DFT results

crystal  symmetry  method  net moment [μB/atom]
Cs4RbPu3O12  I4/mmm  r2SCAN+U  0.15